DFT results

α-cristobalite SiO2(101) with a single-silanol surface concentration of 4.9 × 10¹⁴ cm⁻², reaction O-SiH2(SiH3)* + NH3 → O-SiH2(NH2)* + SiH4 (co-reactant's ligand exchange; following O-H* + Si3H8 → O-SiH2(SiH3)* + SiH4; the grafted Si is bonded to one O of the surface), A_cell = 1.63 nm² | HSE06-D3(BJ)//r2SCAN+rVV10 (remark: r2SCAN+rVV10 missed its lab check on barriers; a higher saddle may lie on the way) | activation barrier (from the adsorbed state): 1.58 eV | transition-state energy (relative to the separated reactants): 0.82 eV | reverse barrier (from the adsorbed products): 1.61 eV
bare W(110), surface W atom (bonded to 10 W, and to C of the adsorbate; level with the adsorbate-free surface's top heavy atom) beside intact adsorbed Ta(NMe2)5, coverage 0.88 per nm² | r2SCAN ΔSCF on r2SCAN+rVV10 geometries (remark: its lab check passed, but had no case like this; partly dissociated, with a bond stretched by over 18%; at best metastable, as a reacted form is lower) | core-level W 4f7/2 binding energy (from the Fermi level, calibrated to one measured line): 31.17 eV | core-level W 4f7/2 binding-energy shift (relative to the substrate's own line): -0.22 eV | initial-state part of the W 4f7/2 shift (relative to the substrate's own line): -0.05 eV | final-state (screening) part of the W 4f7/2 shift (relative to the substrate's own line): -0.17 eV
polar orthorhombic (Pca21) HfO2 with Y on 6.25% of the cation sites, Ce on 3.12% of the cation sites and compensating vacancies on 1.56% of the O sites, stress-free, one quasi-random Hf29Y2CeO63 cell | DFT-HSE06 (remark: not checked against measurements) | Hill bulk modulus: 210 GPa | Hill shear modulus: 106 GPa
crystalline InGaZnO4 (R3m) at a substitutional I doping level of 1.4×10²¹/cm³ (O-site fraction 2.78%), layered host with Ga and Zn in separate planes, neutral periodic dopants, site surrounded by 1 Ga and 3 Zn, undoped r2SCAN lattice kept, no SOC | TASK on r2SCAN geometries (remark: not checked against measurements) | number of free electrons per dopant: 1
aqueous cleavage of the Si-H bond of SiH(CH3)2-H (a cluster model of hydrogen-rich SiC or SiCO) by HF, 3 additional explicit water molecules, 1 M etchant, direct pathway without adduct formation | r2SCAN-D4/SMD//B3LYP-D4 (remark: this method missed its lab check) | Gibbs energy barrier at 25 °C (largest rise from the reactants or any minimum reached first): 95.6 kJ/mol | log10 of the Eyring rate per bond in s⁻¹ (25 °C, 1 mol/L of etchant): -3.9
bare RuO2(110), ordered monolayer of C6H6O (R-OH → RO* + H*, R = phenyl, H* on a surface anion) | r2SCAN+rVV10 on rev-vdW-DF2 geometries (remark: not checked against measurements; r2SCAN+rVV10's magnetism here may be an artefact; a small difference, which magnifies errors; at one density or more, without spin, though the layer may be magnetic) | reaction energy per added molecule (on going from 2.55 to 3.40 per nm², negative if favourable): -1.2 eV | reaction energy per added molecule (on going from 3.40 to 5.10 per nm², negative if favourable): -1.2 eV
monoclinic ZrO2, complex formed by Cl substituting for O and F substituting for O, charge -1, spin 1/2, on the O site with 3 Zr at a mean 2.09 Å and the O site with 3 Zr at a mean 2.09 Å, about C1 symmetry, nucleus: Zr with 7 O at 2.06 to 2.26 Å, 3.19 Å from the atom with the most spin | DD-PBE0 on HSE06 geometries (remark: not checked against measurements; this charge is never the stable one) | quadrupole coupling eQVzz/h of ⁹¹Zr: -11.7 MHz
extra Ag atom in ordinary-density amorphous SiO2 built by bond switching, charge state 0, averaged over the lowest-energy site in each cell | HSE06 on r2SCAN geometries (remark: not checked against measurements; the glass is a bond-switching model) | solution energy (against a free Ag atom): 0.06 eV
zircon-type HfSiO4, migration of the Br interstitial, path: the lowest for long-range travel along one line, charge +1 | DFT-HSE06 (remark: not checked against measurements) | migration barrier: 0.22 eV
an As vacancy near the interface of pseudomorphic Al0.25Ga0.75As on GaAs(001), 3.5 Å into the GaAs from interface 1, at a site bonded to 4 Ga | DFT-HSE06 (remark: one site in one model; the defect moves or rebonds away from this site; not converged with the cell's size; this method missed its lab check) | effective correlation energy U (charge -1): 0.58 eV | effective correlation energy U (charge -2): -0.46 eV
cubic Y2O3 (Ia-3), Y-site vacancy, on Y bonded to 6 O at 2.28 Å on average, magnetization 0 μB per cell at charge -1 and 1 μB per cell at charge -2, not the lowest-energy form at charge -1 | HISS + one-dimensional multiphonon theory with HSE06 coupling (remark: one charge is never the lowest (negative U); a lower electronic state was found; one charge would lose its carrier to a band; the host also self-traps holes; other routes probably dominate; such values missed their lab check badly, and real capture can be far faster) | direct multiphonon capture cross-section at 300 K (hole capture at charge -2): 1.2e-24 cm²
Mo3Si (Pm-3n), migration of the He interstitial, at the highest-energy saddle point for 3D diffusion, He coordinated by 3 Mo and 1 Si | DFT-r2SCAN | Bader charge of He: -0.17 e | Bader volume of He: 3.5 Å³
otherwise H-covered Si(111), band of the Ge-Cl stretch of Cl bonded to Ge (one mode per cell) at the reacting site before the step Cl* + H* → HCl(g) (at two neighbouring top atoms (Ge-Cl and Ge-H)), 1.2 nm² cell | DFT-PBEsol | harmonic wavenumber: 367 cm-1
zinc substituting for hafnium near the interface of amorphous HfO2 on amorphous In3GaZn2O8, 0.9 Å from interface 2 into the amorphous HfO2 layer, 8 O neighbours, Fermi level at the valence-band maximum of amorphous In3GaZn2O8, elemental references hcp Zn and hcp Hf | DFT-r2SCAN (remark: one site in one model; not checked against measurements) | formation energy (charge -1): 10.09 eV | formation energy (charge -2): 10.72 eV
corundum (Al2O3), Ni substituting for Al, net magnetization 1 μB (q = 0), 2 μB (q = -1) | HISS | mass-weighted displacement ΔQ between the charge states (0/-1): 1.47 amu^½ Å | largest displacement of an atom between the charge states (0/-1): 0.13 Å
polar o-HfO2 with 6.25% of the cations replaced by Sc and 1.56% of the O sites left vacant as compensation, (111) layer, -3% biaxial strain, one quasi-random Hf30Sc2O63 structure, lowest polarization-inversion path found with no constraint on the path, 32 formula units | DFT-PBEsol (remark: not checked against measurements; the path passes a structure below both polar states) | switching barrier: 20.5 meV per formula unit
a single Mo adatom on Cu(100) with W in a quarter of its top layer | DFT-PBEsol (remark: a lower site may have been missed; probably depends on the cell's size; the added element's arrangement is assumed) | distance to the nearest W atom (at the easiest hop's saddle): 2.18 Å | height above the clean surface's outermost atom (at the easiest hop's saddle): 1.42 Å | Bader charge (at the easiest hop's saddle): 0.25 e | magnitude of its Hirshfeld spin moment (at the easiest hop's saddle): 0.00 μB
bixbyite In2O3 (Ia-3), C substituting for O, charge +3, spin 1/2, about C1 symmetry, nucleus: In with 5 O at 2.09 to 2.18 Å, 4.19 Å from the atom with the most spin | DFT-HSE06 (remark: this charge is never the stable one; the isotropic part lacks core polarization) | isotropic ¹¹⁵In hyperfine coupling a: 56.4 MHz | axial ¹¹⁵In hyperfine coupling b (A∥ = a + 2b): 2.03 MHz
initially bare Ge(100), with buckled dimers (p(2×2)), after adsorbing 12.5 S per nm², 1.28 nm² cell | r2SCAN+rVV10 (remark: a rebuilt layer, which a real surface needn't reach) | mean Bader charge before the modification (surface Ge bonded to 1 S of the added atoms): -0.04 e | mean Bader charge after the modification (surface Ge bonded to 1 S of the added atoms): 0.39 e | mean length of the intact back bonds to Ge before the modification (surface Ge bonded to 1 S of the added atoms): 2.498 Å | mean length of the intact back bonds to Ge after the modification (surface Ge bonded to 1 S of the added atoms): 2.471 Å
CH3 adsorbed on Al-terminated Al3Ti(110) precovered with 5.7 Al(CH3) per nm², 1.4 nm² cell | optB88-vdW//rev-vdW-DF2 (remark: the same calculation in rev-vdW-DF2 missed its lab check on clean surfaces; the layer rearranges into a lower form than its reference; the search may have missed a lower arrangement of the layer) | adsorption energy (negative if bound): -2.09 eV | change in adsorption energy from the clean surface (positive if weaker): -0.14 eV
SiH2I2* → SiHI2* + H* step on Si-terminated TaSi2(10-12) at a N(CH3)2 precoverage of 3.9 nm⁻², slab cell with a surface area of 1.53 nm² | harmonic transition-state theory on optB88-vdW//rev-vdW-DF2 (remark: the same calculation in rev-vdW-DF2 missed its lab check on clean surfaces' barriers; the layer rearranges into a higher form than its reference, and a lower one may exist; the barrier may be far too high, as the top wasn't joined to the reactant; any barrier to entering the layer is left out; no saddle, as the path falls straight to the products) | log10 of the reaction probability per collision from the gas (300 °C, if the layer doesn't block it): -6.5
wurtzite ZnS with Mg on 25% of the cation sites, stress-free, one quasi-random Zn36Mg12S48 cell | DFT-PBEsol (remark: the same calculation in HSE06 missed its lab check) | theoretical band gap (counting any defect levels): 2.40 eV
polar o-Hf0.75Zr0.25O2 with 12.5% of the cations replaced by Ga and 3.12% of the O sites left vacant as compensation, cell and ions relaxed to zero stress, single Hf21Zr7Ga4O62 SQS cell | DFT-PBEsol (remark: not checked against measurements) | lattice constant a: 5.238 Å | lattice constant b: 5.007 Å | lattice constant c: 5.049 Å
NO/hydroxylated β-Ga2O3(010) with terminal and bridging OH coverages of 5.8 and 5.8 nm⁻² respectively, 0.73 intact molecules per nm² | r2SCAN+rVV10 | deformation energy of the surface: 0.04 eV | deformation energy of the adsorbate: 0.00 eV | interaction energy of the deformed adsorbate and surface: -0.41 eV | nonlocal dispersion term of the adsorption energy: -0.15 eV | zero-point energy change on adsorption: 0.04 eV | highest harmonic wavenumber of the adsorbate: 1930 cm-1
ordered Hf0.5Zr0.5O2 (Pc), complex formed by an O-site vacancy and the H interstitial, O site, CN = 2 Hf + 2 Zr, ⟨d⟩ = 2.19 Å, M = 1 μB (q = 0) and 0 μB (q = -1), metastable geometry for q = 0 | HISS (remark: one charge is never the lowest (negative U); this method missed its lab check) | transition level above valence band (0/-1): 5.46 eV | transition level below conduction band (0/-1): 1.04 eV
protolytic elimination of HCl from In(CH3O)2Cl + CH3OH to form In(CH3O)3 in the gas phase | PW6B95-D3(BJ)//ωB97X-D3(BJ) | reaction enthalpy at 298 K: 95.9 kJ/mol
single Mn atom adsorbed on Ru(10-10) | transition-state theory on PBEsol (remark: the same calculation in r2SCAN+rVV10 missed its lab check on barriers) | rate per path of hopping in the easiest direction (25 °C): 1.4e+10 s⁻¹ | rate per path of hopping in the easiest direction (100 °C): 4.3e+10 s⁻¹ | rate per path of hopping in the easiest direction (250 °C): 1.5e+11 s⁻¹
zinc-blende-type Al0.67Sc0.33N alloyed with Ca and Ti at cation fractions of 8.33% and 8.33%, respectively, cell and ions relaxed to zero stress, single Al24Sc16Ti4Ca4N48 SQS cell | HSE06 on r2SCAN+rVV10 geometries (remark: this method missed its lab check) | theoretical band gap (counting any defect levels): 2.93 eV
Al2Au (Fm-3m), vacancy-mediated Li diffusion, Al-site species + V_Al pair, chemical-potential range cut off by elemental precipitation or spontaneous vacancies, stability against other compounds not imposed | optB86b-vdW on r2SCAN geometries (remark: the same calculation in r2SCAN missed its lab check; diffusion in real samples may be far faster) | activation energy of diffusion with equilibrium vacancies (Au-rich): 1.98 eV | activation energy of diffusion with equilibrium vacancies (Al-rich): 2.64 eV
GeTe (R3m), polar rhombohedral structure, in compression along [10-10], other stresses relaxed | DFT-r2SCAN | lowest phonon frequency (over a small supercell's wavevectors without the translations, negative if imaginary, at 6% compressive strain): 0.99 THz | lowest phonon frequency (over a small supercell's wavevectors without the translations, negative if imaginary, at 8% compressive strain): 0.53 THz
bilayer of α-In2Se3-type In2Te3 (fourfold side up) on α-In2Se3-type In2Te3 (fourfold side down) in AbBcA BcAaB stacking, stacking sequence read from the bottom up, capital letters denote anions | optB86b-vdW (remark: not checked against measurements; a layer's own planes slip at some shifts, so it may keep its form only by symmetry) | valence band maximum relative to the vacuum above: -4.676 eV | conduction band minimum relative to the vacuum above: -4.323 eV
α-quartz GeO2 (P3121), N on O's site next to interstitial H, charge +1, spin 1/2, about C1 symmetry, nucleus: H with 1 N at 1.04 Å, part of the defect, 1.04 Å from the atom with the most spin | r2SCAN on HSE06 geometries | isotropic ¹H hyperfine coupling a: -61.6 MHz | axial ¹H hyperfine coupling b (A∥ = a + 2b): 29.0 MHz | net spin on the atom (in its Voronoi cell): 0.044 electrons